{"compound": "hydroxylated monoclinic HfO2 (-111) facet with 2.3 terminal OH and 2.3 μ-OH groups per nm²", "system": "O atom (in C6H15O3Ti; bonded to H and Ti, and to Hf of the surface) of the adsorbed product of the step O-Ti(OiPr)3* + H2O → O-Ti(OH)(OiPr)2* + iPrOH (earlier: Ti(OiPr)4 binds at O-H and loses OiPr as iPrOH), coverage 0.76 per nm²", "method": "HSE06 ΔSCF on r2SCAN+rVV10 geometries", "remark": "its lab check passed, but had no case like this; the product may have lower forms", "core-level O 1s binding energy (from the vacuum level of the adsorbate-free surface, calibrated to one measured line) [eV]": 537.26, "core-level O 1s binding-energy shift (relative to the substrate's own line) [eV]": 2.07}